Calculations on NaMnCrO4 (space group Imma) with r²SCAN+U yield a B$_{0}$ of 149 GPa.
Calculations on Ba3H5 (space group P63/mcm) with r2SCAN yield an atomic volume of 19.8 Å³/atom.
With r²SCAN+rVV10, we obtain for ordered Hg$_{0.25}$Cd$_{0.75}$S (space group Pm-3m, #221) a B$_{0}$ of 86 GPa.
With r2SCAN, we obtain for Ti$_{2}$Nb$_{8}$Te$_{3}$Se$_{13}$ (space group P3m1, #156) an E$_{f}$ of -1.04 eV atom⁻¹.
Calculations on Si$_{2}$Bi$_{2}$Se (space group Cm, #8) with r²SCAN+rVV10 yield a magnetic moment per atom of 0.00 μ_B/atom.
With PBEsol+DMFT at 600 K with U = 6.1 eV, J = 0.35 eV and a fixed double counting, we obtain for Co2CrGe (space group Fm-3m) (u: 6.1, j: 0.35, double counting: fixed, bands: pbesol, kelvin: 600) a smaller of the magnetic-ion shares of the valence and conduction band edge states in DMFT, taken as 0 when no gap exists or a wide band sets it of 0.00 %.
With r²SCANh, we obtain for CaY3H6 (space group R-3m) (remark: the crystal is unstable) a H$_{2}$ release energy of 2.24 eV per molecule.
Calculations on the tantalum molybdenum oxide TaMoO$_{4}$ (space group P2/c, #13) with r2SCAN yield a site magnetic moment (max.) of 1.52 μB, a μ_0M_s of 0.00 T and an energy by which FM order is favored over the best competing order of -173 meV per magnetic atom.
Calculations on the barium strontium molybdenum selenide BaSr$_{2}$MoSe$_{6}$ (space group I4$_{1}$/acd, #142) with r2SCAN yield a density of 4.66 g/cc, an energy relative to the most stable decomposition products of 148 meV per atom and a cohesive energy of 4.16 eV atom⁻¹.
With r2SCAN, we obtain for HfTi2O6 (space group P2/c) a magnetic moment per atom of 0.00 μ_B/atom.
With r2SCAN, we obtain for the (111) surface of Fr2NaBiBr6 (space group Fm-3m) a surface formation energy of 0.17 J/m2.
Calculations on ZrAuGa (space group F-43m) with r2SCAN yield an atomic volume of 20.5 Å³/atom.
Calculations on the titanium silver gold phosphide TiAgAu$_{2}$P$_{5}$ (space group C2/m, #12) with r²SCAN+rVV10 yield a computed band gap of 0.00 eV.
With PBEsol+DMFT at 600 K with a fixed double counting, paramagnetic, we obtain for the Mg-Fe-Ru compound MgFeRu (space group Imma, #74) (double counting: fixed, bands: pbesol, kelvin: 600) a DMFT-calculated electronic gap of the paramagnet of 0.0 eV, a maximum single-axis long-lived local moment of the paramagnetic phase from DMFT of 2.00 μB and a largest DMFT instantaneous local moment m$_{inst}$ along the spin quantisation axis of 2.42 μB.
Calculations on the barium vanadium oxide BaVO$_{3}$ (space group P6$_{3}$/mmc, #194) (double counting: fixed, bands: r2scan, kelvin: 600) with r²SCAN+DMFT at 600 K with a fixed double counting yield a smaller of the magnetic-ion shares of the valence and conduction band edge states in DMFT, taken as 0 when no gap exists or a wide band sets it of 0.00 %.
With r²SCAN+U with independent particles and r²SCAN+U's gap, where absorption reaches 1 per μm, we obtain for calcite-type VBO$_{3}$ (gap: own, wavelength: 589, thickness: 500) (remark: by direct transitions alone, 0.54 eV above the indirect gap) an absorption onset (α = 1 μm⁻¹) of 1.67 eV.
With r²SCAN+rVV10, we obtain for a (011)-oriented surface of IrO(OH) (space group Pmn2$_{1}$, #31) (remark: may be polar) a surface formation energy of 1.97 J/m2.
With r2SCAN, we obtain for the Mn-Be compound MnBe$_{3}$ (space group Pm-3m, #221) a shear elastic modulus of 122 GPa and an elastic modulus (E) of 275 GPa.
With r2SCAN, we obtain for the Ca-Cr-Bi compound CaCr$_{2}$Bi$_{2}$ (space group I4/mmm, #139) an E$_{f}$ of -0.20 eV atom⁻¹.
Calculations on the tungsten beryllium carbide WBe$_{2}$C$_{2}$ (space group P-3m1, #164) with r2SCAN yield a shear elastic modulus of 228 GPa and an elastic modulus (E) of 538 GPa.
With r²SCAN+U, we obtain for NiHf2O5 (space group C2/m) an E$_{f}$ of -3.17 eV atom⁻¹.
With r²SCAN+rVV10, we obtain for a (101)-oriented surface of Rb-Cd-In-Bi compound RbCdInBi$_{2}$ (space group P2$_{1}$/m, #11) a surface formation energy of 0.42 J/m2.
With HSE06, we obtain for CuBO$_{2}$ (space group I-4, #82) a computed direct gap E$_{g}$^dir of 3.62 eV.
Calculations on BaSr$_{2}$Fe$_{4}$Ru$_{2}$Ge$_{6}$ (space group I4/mmm, #139) with r2SCAN yield a magnetic moment per atom of 0.00 μ_B/atom.